Simulation summary

| crystal | system | theory | remark | result |
|---|---|---|---|---|
| W (110), bare | H2 adsorbed on a full inhibitor layer of octylphosphonic acid (bound by OctPO3H2 → PC8H18O3* + ½ H2; 5.4 per nm²), 1.48 nm² cell, gas at 10 Pa | transition-state theory on r2SCAN+rVV10 | this method missed its lab check on layers' densities and losses | log10 of the equilibrium fractional coverage by the intact molecule at 250 °C, ignoring reactions -8.9 |
| Cu (111), bare | reaction HfCp2Me2 → HfC11H13* + CH3* (HfCp2Me2 = bis(cyclopentadienyl)dimethylhafnium) at a full inhibitor layer of acetylacetone (enol) (bound by Hacac → C5H7O2* + ½ H2; 2.7 per nm²), less one molecule per cell,, 1.48 nm² cell | rev-vdW-DF2//r2SCAN+rVV10 | not checked against measurements; the inhibitors move aside, over an unknown barrier | reaction energy to the adsorbed products, relative to the separated reactants -0.24 eV |
| a-Al2O3 slab with 7.2 surface OH per nm² | reaction [C6H6N]* + WOCl4 → Cl* + [C6H6N]WOCl3 at a full inhibitor layer of aniline (bound by aniline + OH* → C6H6N* + H2O; 4.5 per nm²), less one molecule per cell,, 1.11 nm² cell, gas at 10 Pa | transition-state theory on rev-vdW-DF2//r2SCAN+rVV10 | not checked against measurements; from a constrained structure, not a true saddle; one patch of a glass that a learned potential made; the slab has a lower form; with estimated vibrations | Arrhenius activation energy of the surface reaction starting from the adsorbed state at 400 °C 1.04 eV; log10 of the rate constant from the adsorbed state in s⁻¹ at 400 °C 5.5; log10 γ (γ = reaction probability per collision) at 400 °C -8.1 |
| a-HfO2 slab with 6.7 surface OH per nm² | reaction [C6H6N]* + ZrCl4 → Cl* + [C6H6N]ZrCl3 at a full inhibitor layer of aniline (bound by aniline + OH* → C6H6N* + H2O; 4.2 per nm²), less one molecule per cell,, 1.19 nm² cell | optB88-vdW//r2SCAN+rVV10 | not checked against measurements; from a constrained structure, not a true saddle; one patch of a glass that a learned potential made; the constraint may raise the top; the products lie above the transition state | ETS relative to the separated reactants -0.43 eV |
| clean TiN(100) | reaction Ru(tmm)(CO)3 → Ru(tmm)(CO)2* + CO* (Ru(tmm)(CO)3 = tricarbonyl(trimethylenemethane)ruthenium) at a full inhibitor layer of diethyl disulfide (bound by Et2S2 → 2 C2H5S*; 2.8 per nm²), 1.78 nm² cell, gas at 10 Pa | transition-state theory on optB88-vdW//r2SCAN+rVV10 | not checked against measurements; with estimated vibrations | log10 of the reverse rate constant in s⁻¹ at 250 °C 0.0 |
| bare cubic-phase TaN(100) with a distortion | pentakis(dimethylamido)tantalum adsorbed, 1.54 nm² cell, gas at 10 Pa | transition-state theory on optB88-vdW//r2SCAN+rVV10 | not checked against measurements; its electronic state is in doubt; the adsorbed molecule has a nearly broken bond; the ideal slab's distortion is peculiar to this cell | log10 of the equilibrium fractional coverage by the intact molecule at 250 °C, ignoring reactions 0.0 |
| Ru (0001), bare | reaction HfCl4 → HfCl3* + Cl* at a full inhibitor layer of 1-octanethiol (bound by OctSH → C8H17S* + ½ H2; 5.7 per nm²), less one molecule per cell,, 1.57 nm² cell, gas at 10 Pa | transition-state theory on r2SCAN+rVV10 | not checked against measurements; from a constrained structure, not a true saddle; the reference layer relaxed to a lower form; the top may be a constrained point on the way into the layer; with estimated vibrations | Arrhenius activation energy of the surface reaction starting from the adsorbed state at 250 °C 1.38 eV; log10 of the prefactor of the reaction from the adsorbed state in s⁻¹ at 250 °C 12.1; log10 of the rate constant from the adsorbed state in s⁻¹ at 250 °C -1.2; log10 of the reverse rate constant in s⁻¹ at 250 °C -10.4; log10 γ (γ = reaction probability per collision) at 250 °C -15.5 |
| β-Si3N4(0001) with 6.0 OH and 6.0 NH per nm², carrying the product of O-H* + RuCp2 → O-Ru(C5H5)* + CpH | H2 adsorbed, 1.50 nm² cell | rev-vdW-DF2//r2SCAN+rVV10 | not checked against measurements; the slab has a lower form | molecular ΔE_ads (negative for binding) -0.50 eV |
| a-SiO2 slab with 4.1 surface OH per nm² | reaction O-H* + Ru(EtCp)(dmpd) → O-Ru(EtCp)* + Hdmpd (Ru(EtCp)(dmpd) = (2,4-dimethylpentadienyl)(ethylcyclopentadienyl)ruthenium) at a full inhibitor layer of (dimethylamino)trimethylsilane (bound by SiMe3(NMe2) + H* → SiC3H9* + C2H7N; 2.8 per nm²), less one molecule per cell,, 1.45 nm² cell, gas at 10 Pa | transition-state theory on HSE06-D3(BJ)//r2SCAN+rVV10 | not checked against measurements; from a constrained structure, not a true saddle; one patch of a glass that a learned potential made; the slab has a lower form; the top may be a constrained point on the way into the layer; with estimated vibrations | log10 of the rate constant from the adsorbed state in s⁻¹ at 250 °C -6.0; log10 of the reverse rate constant in s⁻¹ at 250 °C 4.2; log10 γ (γ = reaction probability per collision) at 250 °C -17.7 |
| Si(100)-(2×1), with one H on each dimer atom, carrying the product of Mo(cht)(CO)3 → Mo(cht)(CO)2* + CO | reaction Mo(cht)(CO)2* + H2 → MoH(CO)2(cht·H)* (and then MoC9H10O2 leaves to the gas), 1.18 nm² cell, gas at 10 Pa | transition-state theory on ωB97M-V//r2SCAN+rVV10 | not checked against measurements; with estimated vibrations | log10 of the reverse rate constant in s⁻¹ at 250 °C 5.8 |
| Mo (110), bare | reaction Mo(CO)6 → Mo(CO)5* + CO* at a full inhibitor layer of (dimethylamino)dimethyl(octyl)silane (bound by SiMe2(nOct)(NMe2) → SiC12H28N* + ½ H2; 2.6 per nm²), 1.54 nm² cell | rev-vdW-DF2//r2SCAN+rVV10 | not checked against measurements; other bonds change too; the inhibitors move aside, over an unknown barrier; the top may be a constrained point on the way into the layer | ETS relative to the separated reactants 3.00 eV; transition-state energy difference between the inhibited and uninhibited surfaces (inhibited − uninhibited, each at its best site) 7.63 eV |